Simulation summary

1. clean C54-TiSi2(001), surface Si atom (bonded to 2 Si and 3 Ti, and to O and C of the adsorbate; level with the adsorbate-free surface's top heavy atom; one of 2 alike) beside intact adsorbed Mo(CO)6, θ = 0.64 nm⁻²: r2SCAN ΔSCF on r2SCAN+rVV10 geometries (remark: its lab check passed, but had no case like this; the thin slab distorts; the surface is metastable, as it has a lower form; at best metastable, as a reacted form is lower) Si 2p3/2 core-level binding energy relative to EF (calibrated against one experimental peak) 100.20 eV, Si 2p3/2 chemical shift referenced to the substrate's own Si 2p3/2 line 1.23 eV, Si 2p3/2 CLS in the initial-state approximation, relative to the substrate peak 1.06 eV, Si 2p3/2 final-state shift vs. the substrate line 0.17 eV
2. CH3-terminated Si(111) (one CH3 per surface Si atom), surface Si atom (bonded to 3 Si, and to F of the adsorbate; 2.0 Å below the adsorbate-free surface's top heavy atom) beside reacted XeF2 (split into Xe (with no bond to the surface), CH3F (with CH3 from the slab, with no bond to the surface) and F (on Si)), θ = 0.87 nm⁻²: HSE06 ΔSCF on r2SCAN+rVV10 geometries (remark: its lab check passed, but had no case like this; other products may be lower) Si 2p3/2 BE (vs. E_vac of the adsorbate-free surface, one-point calibration to experiment) 104.32 eV, Si 2p3/2 chemical shift referenced to the substrate's own Si 2p3/2 line 1.18 eV